Calculated properties

Co(C₂H₄)Cl on the (0001) surface of cobalt; rev-vdW-DF2; shortest bond from adsorbate Co to surface Co 2.23 Å; shortest bond from adsorbate C to surface Co 2.06 Å; shortest bond from adsorbate Cl to surface Co 2.36 Å; Co-C bond length within the adsorbate 2.04 Å; longest C-H bond length within the adsorbate 1.13 Å; C-C bond length within the adsorbate 1.50 Å
Co(CH3CH(CH2)CH3)(tmeda)Cl adsorbed on Al/Co-terminated CoAl(110), tmeda: tetramethylethylenediamine; rev-vdW-DF2 (remark: a bond is so stretched that an adsorbate may be little more than its pieces); shortest bond from adsorbate Co to surface Co 2.23 Å; shortest bond from adsorbate Co to surface Al 2.59 Å; shortest bond from adsorbate C to surface Co 2.08 Å; shortest bond from adsorbate H to surface Co 1.80 Å; shortest bond from adsorbate Cl to surface Al 2.43 Å; longest C-C bond length within the adsorbate 1.54 Å